Simulation summary

compound	case	method	remark	Ns↑ − Ns↓ in the atom's PAW sphere [electrons]	spin-up minus spin-down p occupancy of the atom's PAW sphere [electrons]	local d spin magnetization in the PAW sphere [electrons]
non-crystalline InGaZnO4 formed by cooling at 3 kelvin per picosecond	In atom (neighbours O at 2.08, 2.14, 2.21 and 2.29 Å; nearest metal Zn at 2.81 Å; 1.78 Å from the defect) with the most spin in its sphere at an O vacancy (charge +1; the missing O was bonded to 1 In, 1 Ga and 1 Zn; nearest metals In at 1.8 Å, Ga at 2.2 Å, Zn at 2.2 Å, Zn at 2.8 Å and Ga at 3.0 Å)	LAK on r2SCAN geometries	a learned potential made the glass; it may ionize in a larger cell; this form is never the stable one in HSE06	0.104	0.047	0.005